First-principles data

formula  system  method  remark  result
glassy InGaZnO4  O atom (bonded to 2 In, 1 Ga and 1 Zn; 2.49 Å from the defect) at an O vacancy holding two H (charge +2; as one H on metal and a hydroxyl; the missing O was bonded to 2 In, 1 Ga and 1 Zn; nearest metals Ga at 2.0 Å, In at 2.2 Å, Zn at 2.5 Å, In at 2.5 Å and Zn at 3.2 Å)  HSE06 on r²SCAN geometries  such values missed their lab check; a learned potential made the glass  quadrupole coupling C_Q of ¹⁷O -1.06 MHz
non-crystalline In–Ga–Zn oxide with [In]:[Ga]:[Zn] = 5:1:6  O atom (bonded to 2 In and 2 Zn; 3.94 Å from the defect) at interstitial H (charge +1; as a hydroxyl; nearest metals Zn at 2.6 Å, Zn at 2.6 Å, In at 2.6 Å, Zn at 2.8 Å and Zn at 2.8 Å)  LAK on r²SCAN geometries  such values missed their lab check; a learned potential made the glass; includes a lasting rearrangement of the glass  quadrupole coupling C_Q of ¹⁷O -1.87 MHz
non-crystalline In–Ga–Zn oxide with [In]:[Ga]:[Zn] = 1:3:6  O atom (bonded to 1 Ga and 3 Zn at 1.87 to 2.21 Å), sample 3, generated by quenching, no defect introduced  DFT (r2SCAN)  such values missed their lab check; a learned potential made the glass; the sign means little, as η is near 1  quadrupole coupling C_Q of ¹⁷O 3.28 MHz; field-gradient asymmetry η 0.96
a-InZnO (In:Zn = 1:5)  O atom (of a hydroxyl; neighbours Zn at 1.99 Å (which has 4 O), Zn at 2.04 Å (4 O), Zn at 2.10 Å (5 O); H at 0.966 Å; 0.97 Å from the defect) at interstitial H (charge +1; as a hydroxyl; nearest metals Zn at 2.3 Å, Zn at 2.4 Å, Zn at 2.4 Å, Zn at 2.5 Å and Zn at 2.9 Å)  DFT (r2SCAN)  such values missed their lab check; a learned potential made the glass; includes a lasting rearrangement of the glass  quadrupole coupling C_Q of ¹⁷O -6.31 MHz; field-gradient asymmetry η 0.18
non-crystalline In–Ga–Zn oxide with [In]:[Ga]:[Zn] = 2:1:1  O atom (bonded to 1 In, 1 Ga and 2 Zn at 1.87 to 2.09 Å), sample 4, generated by quenching, no defect introduced  HSE06 on r²SCAN geometries  such values missed their lab check; a learned potential made the glass  quadrupole coupling C_Q of ¹⁷O 3.82 MHz
amorphous In-Ga oxide (In:Ga = 1:1)  O atom (bonded to 2 In and 1 Ga; 3.65 Å from the defect) at an O vacancy (charge 0; the missing O was bonded to 2 In and 1 Ga; nearest metals In at 1.8 Å, In at 2.3 Å, Ga at 3.0 Å, Ga at 3.1 Å and Ga at 3.3 Å)  LAK on r²SCAN geometries  such values missed their lab check; a learned potential made the glass  quadrupole coupling C_Q of ¹⁷O 5.66 MHz
non-crystalline In–Ga–Zn oxide with [In]:[Ga]:[Zn] = 1:1:2  O atom (bonded to 2 Ga and 1 Zn at 1.84 to 2.15 Å), sample 3, generated by quenching, no defect introduced  LAK on r²SCAN geometries  such values missed their lab check; a learned potential made the glass  quadrupole coupling C_Q of ¹⁷O 4.53 MHz
non-crystalline In–Ga–Zn oxide with [In]:[Ga]:[Zn] = 4:2:3  O atom (bonded to 4 In; 3.10 Å from the defect) at interstitial H (charge -1; as a hydroxyl; nearest metals Zn at 2.3 Å, Zn at 2.5 Å, Zn at 2.7 Å, In at 2.7 Å and In at 2.8 Å)  HSE06 on r²SCAN geometries  such values missed their lab check; a learned potential made the glass; it may ionize in a larger cell; metals trap two of the electrons, and in HSE06 such forms are almost never as stable as charge +1  quadrupole coupling C_Q of ¹⁷O -2.29 MHz
non-crystalline In–Ga–Zn oxide with [In]:[Ga]:[Zn] = 2:1:2  O atom (bonded to 2 In and 2 Zn; 2.85 Å from the defect) at an O vacancy holding two H (charge 0; as two H on metals; the missing O was bonded to 2 In, 1 Ga and 1 Zn; nearest metals Zn at 1.9 Å, In at 2.2 Å, Ga at 2.3 Å, In at 2.6 Å and Zn at 3.1 Å)  HSE06 on r²SCAN geometries  such values missed their lab check; a learned potential made the glass; includes a lasting rearrangement of the glass  quadrupole coupling C_Q of ¹⁷O -1.59 MHz
non-crystalline In–Ga–Zn oxide with [In]:[Ga]:[Zn] = 2:3:1  O atom (bonded to 3 Ga; 3.04 Å from the defect) at an O vacancy (charge 0; the missing O was bonded to 1 In and 2 Ga; nearest metals Ga at 1.5 Å, Ga at 1.5 Å, In at 2.3 Å, Ga at 2.7 Å and Ga at 3.5 Å)  LAK on r²SCAN geometries  such values missed their lab check; a learned potential made the glass  quadrupole coupling C_Q of ¹⁷O 4.06 MHz
non-crystalline In–Ga–Zn oxide with [In]:[Ga]:[Zn] = 1:3:2  O atom (bonded to 1 In, 1 Ga and 1 Zn at 1.82 to 2.07 Å), sample 7, generated by quenching, no defect introduced  r²SCAN with semicore states  such values missed their lab check; a learned potential made the glass; the sign means little, as η is near 1  quadrupole coupling C_Q of ¹⁷O 3.90 MHz
non-crystalline In–Ga–Zn oxide with [In]:[Ga]:[Zn] = 4:1:1  O atom (bonded to 3 In at 2.07 to 2.13 Å), sample 2, generated by quenching, no defect introduced  DFT (r2SCAN)  such values missed their lab check; a learned potential made the glass  quadrupole coupling C_Q of ¹⁷O 3.97 MHz; field-gradient asymmetry η 0.38
amorphous In-Ga-Zn oxide (In:Ga:Zn = 3:1:2)  O atom (bonded to 2 In, 1 Ga and 1 Zn; 3.84 Å from the defect) at an O vacancy (charge +2; the missing O was bonded to 3 In and 1 Ga; nearest metals Ga at 2.2 Å, In at 2.3 Å, In at 2.4 Å, In at 2.5 Å and Zn at 3.2 Å)  DFT (r2SCAN)  such values missed their lab check; a learned potential made the glass  quadrupole coupling C_Q of ¹⁷O -2.16 MHz; field-gradient asymmetry η 0.44
a-InZnO (In:Zn = 1:3)  O atom (bonded to 4 Zn at 1.92 to 1.97 Å), sample 3, generated by quenching, no defect introduced  r²SCAN with semicore states  such values missed their lab check; a learned potential made the glass  quadrupole coupling C_Q of ¹⁷O 1.25 MHz
non-crystalline In–Ga–Zn oxide with [In]:[Ga]:[Zn] = 1:1:4  O atom (bonded to 2 In, 1 Ga and 1 Zn; 3.92 Å from the defect) at an O vacancy holding one H (charge -1; as H on metal; the missing O was bonded to 1 Ga and 2 Zn; nearest metals Ga at 1.9 Å, Zn at 2.0 Å, Zn at 2.5 Å, Zn at 3.5 Å and Zn at 3.6 Å)  HSE06 on r²SCAN geometries  such values missed their lab check; a learned potential made the glass; metals trap two of the electrons, and in HSE06 such forms are almost never as stable as charge +1; includes a lasting rearrangement of the glass  quadrupole coupling C_Q of ¹⁷O 3.37 MHz
a-InZnO (In:Zn = 1:2)  O atom (bonded to 1 In and 3 Zn; 3.14 Å from the defect) at an O vacancy holding one H (charge +1; as H on metal; the missing O was bonded to 2 In and 2 Zn; nearest metals Zn at 2.0 Å, Zn at 2.1 Å, In at 2.1 Å, In at 2.4 Å and Zn at 3.4 Å)  LAK on r²SCAN geometries  such values missed their lab check; a learned potential made the glass; the sign means little, as η is near 1  quadrupole coupling C_Q of ¹⁷O -1.35 MHz